Compound, Symmetry, Theory, Result
zinc-blende SnC, F-43m, GGA-PBEsol, maximum zone-centre vibrational frequency of the computational cell 630.0 cm^-1
SbGe2, P2, GGA-PBE, volume per atom 23 Å3/atom